Computed values

r²SCAN+SOC predicts that the (001) surface of Rb2MoO2S2 (space group C2/c) (4.2 Å film) has an ionization energy of 5.75 eV.
HISS+SOC predicts that the (001) surface of BeTlBr3 (space group C2/m) (21.7 Å film) has an electron affinity of 3.02 eV.
r²SCAN predicts that trigonal Ta2NbCN2 (11-20) (space group P3m1) (film thickness 5.9 Å) has a mean distance to the nearest neighbour of 2.095 Å, a distance between the film's outermost nuclei of 4.300 Å and a shortest distance between two atoms of 2.005 Å.
rVV10 predicts that an atomically thin sheet of monoclinic Ti2ZrMoTe8 (space group P2/m) (thickness 1 layer) (remark: not the ground state) has a density of states within about 0.2 eV of the Fermi level of 0.501 states/eV per atom and a largest spin moment on one atom of 1.182 μB.
r²SCAN gives trigonal ordered AlP0.25As0.75 (11-20) (space group P3m1) (film thickness 6.0 Å) a surface energy of 0.86 J/m2.
optPBE-vdW predicts that neutral ruthenium on the zinc site in tetragonal Hf4Ru5Zn (space group P4/mmm) (pure-element reservoirs, 40-atom supercell) (remark: doubtful: it includes the strain energy of another functional's geometry) has a defect formation energy of 1.31 eV.
GGA-PBEsol gives Si substituting for N (site 1 of 4) in HfTi5N4O6 (space group Cm) (1 in 12) a substitution energy of 5.69 eV.
GGA-PBEsol gives a mercury-on-indium substitution in rhombohedral InAl6Sb7 (space group R3m) (site fraction 1/4) (remark: doubtful: the moment doesn't fit the electron count, so bands are partly filled on this k-mesh) a net spin moment of the cell of 0.555 μB and a largest spin moment on one atom of 0.065 μB.
HSE predicts that an arsenic-on-silicon substitution in rhombohedral SrNiSi2 (space group R-3m) (site fraction 1/16) has a density of states within about 0.4 eV of the Fermi level of 0.233 states/eV per atom.
r²SCAN gives a molybdenum-on-aluminum substitution in alpha-AgAlO2 (site fraction 1/7) a substitution energy of 4.62 eV.
r²SCAN predicts that tetragonal TiRh2Pd (space group P4/mmm) has a lattice constant a of 3.884 Å and a lattice constant c of 3.759 Å.
GAM gives tetragonal In3S4 (space group I4_1/amd) a density of states within about 0.4 eV of the Fermi level of 0.353 states/eV per atom.
r²SCAN+rVV10 gives tetragonal La2FeAlO6 (100) (space group I4/m) (film thickness 5.4 Å) (remark: not the ground state; doubtful: it includes the strain energy of another functional's geometry) a surface energy of 1.35 J/m2.
HSE predicts that the neutral calcium vacancy in rhombohedral Ca2LaFeO6 (space group R-3) (pure-element reservoirs, 40-atom supercell) (remark: not the ground state; doubtful: it includes the strain energy of another functional's geometry) has a defect formation energy of 8.86 eV.
SevenNet-0 (machine-learned potential) predicts that monoclinic K2IrO4 (001) (space group C2/m) (film thickness 5.8 Å) has a surface energy of 0.39 J/m2.
r²SCAN+SOC predicts that neutral zinc on the palladium site in tetragonal Zr2PdZn2 (space group P4/mbm) (30 atoms/cell) has a density of states within about 0.4 eV of the Fermi level of 0.692 states/eV per atom.